Q: What does DFT (r2SCAN) give for TaW [R-3m]?
A: The formation enthalpy is 0.02 eV/atom.

Q: What does r²SCAN+rVV10 give for CuAgBi [P-1] (nonmagnetic calculation)?
A: The volume per atom is 21.3 Å³ per atom.

Q: What does r²SCAN+rVV10 give for Li2HgSiTe4 [I-42m]?
A: The ρ is 5.22 g/cc, the E_compound − E_competing phases is 12 meV/atom and the E_coh is 2.87 eV/atom.

Q: What does r²SCAN+rVV10 give for Zn3Sb2P4 [Pc]?
A: The net spin moment is 0.00 μ_B/atom.